Ni(EtCp)2 adsorbed on Al-terminated NiAl(100) by rev-vdW-DF2 -> ΔZPE of adsorption -0.03 eV, adsorbate net charge from Bader charge analysis -1.42 e, Δφ on adsorption at 1.49 nm² per adsorbate -0.32 eV, highest harmonic wavenumber of the adsorbate 3149 cm⁻¹
Al(CH3CH(CH2)CH3)2F(ads) on Ni2Al3(10-11) (Al termination) by rev-vdW-DF2 -> ΔZPE of adsorption -0.05 eV, adsorbate net charge from Bader charge analysis -0.51 e, Δφ on adsorption at 1.93 nm² per adsorbate 0.05 eV, highest harmonic wavenumber of the adsorbate 2992 cm⁻¹
AlH2F adsorbed on Al-terminated D023-ZrAl3(110) by rev-vdW-DF2 -> ΔZPE of adsorption 0.04 eV, adsorbate net charge from Bader charge analysis -1.08 e, Δφ on adsorption at 1.47 nm² per adsorbate 0.28 eV, highest harmonic wavenumber of the adsorbate 1838 cm⁻¹
Al(acac)Cl2 adsorbed on Al/Cu-terminated θ-CuAl2(101), acac: acetylacetonate by rev-vdW-DF2 (remark: some starts fell apart, so it may be short-lived) -> ΔZPE of adsorption -0.02 eV, adsorbate net charge from Bader charge analysis -1.41 e, Δφ on adsorption at 1.88 nm² per adsorbate 0.09 eV, highest harmonic wavenumber of the adsorbate 3055 cm⁻¹